Task: estimate the r2SCAN+U result for W₂O₅ (P2/m).
Answer: C11 317 GPa, C12 36.3 GPa, C13 187 GPa, C22 778 GPa, C23 45.4 GPa and C33 339 GPa

Task: estimate the r2SCAN result for ordered Hf₀.₇₅Zr₀.₂₅Al₂ (P3m1).
Answer: unscreened plasma frequency 2.07 eV, √⟨v_F²⟩ 2.99 ×10⁵ m/s, ρ0 × λ 42.1 ×10⁻¹⁶ Ω m², lowest plasma frequency ωp 1.97 eV, ωp,max 2.26 eV and ρ0λ along the best axis 41.5 ×10⁻¹⁶ Ω m²

Task: estimate the HSE06 result for DyNaK₂F₆ (I4/m) (remark: 4f levels left out).
Answer: calculated VBM–CBM gap 8.85 eV

Q: What does r2SCAN give for SnAl₃Mg₂ (R3̄m)?
A: The real part of the dielectric function at 633 nm is -28 and the optical dielectric constant (imaginary part, 633 nm) is 32.

Task: estimate the r2SCAN result for Ca3Ce2HfN6 (C2/m).
Answer: ΔHf -1.60 eV atom⁻¹

Q: What does r2SCAN give for SrNi2B2 (Cmcm)?
A: The optical reflectivity R at 450 nm is 41 %, the optical reflectivity R at 550 nm is 44 %, the optical reflectivity R at 633 nm is 37 % and the optical reflectivity R at 650 nm is 35 %.

Task: estimate the r2SCAN result for Y₆CP₂Se₃ (C2/m).
Answer: number of 4d electrons per yttrium atom in filled states 2.0, number of 2p electrons per carbon atom in filled states 3.4, band center ε_2p − EF of occupied C states -2.12 eV, number of 3p electrons per phosphorus atom in filled states 4.0, band center ε_3p − EF of occupied P states -3.27 eV and number of 4p electrons per selenium atom in filled states 4.7

Q: What does r2SCAN give for HfV2Ga4 (I4/mmm)?
A: The number of 5d electrons per hafnium atom in filled states is 3.1, the band center ε_5d − EF of occupied Hf states is -2.43 eV, the number of 3d electrons per vanadium atom in filled states is 4.0, the band center ε_3d − EF of occupied V states is -1.90 eV, the number of 4s electrons per gallium atom in filled states is 1.0 and the band center ε_4s − EF of occupied Ga states is -7.51 eV.

Task: estimate the r2SCAN+U+rVV10 result for Tl₂Ni(H₂P₂O₇)₂·2H₂O (P1̄).
Answer: C45 1.4 GPa, C46 1.7 GPa and C56 2.2 GPa

Q: What does r2SCAN+rVV10 give for Sr₄SbTe₂Br (I4/mmm)?
A: The mean atoms-in-molecules (AIM) charge on Sr is 1.47 e, the mean atoms-in-molecules (AIM) charge on Sb is -1.99 e, the mean atoms-in-molecules (AIM) charge on Te is -1.50 e and the mean atoms-in-molecules (AIM) charge on Br is -0.89 e.

Task: estimate the r2SCAN result for Ir₁₂Fe₃V (P4/mmm).
Answer: DOS at EF with SOC 0.85 per eV per atom and E_coh (SOC) 6.15 eV atom⁻¹

Task: estimate the r2SCAN result for Pt₄Nb₉Ge (I4/mcm).
Answer: CIE L* 82, colour parameter a* 1, b* (CIELAB color) 2 and metric chroma C*ab 2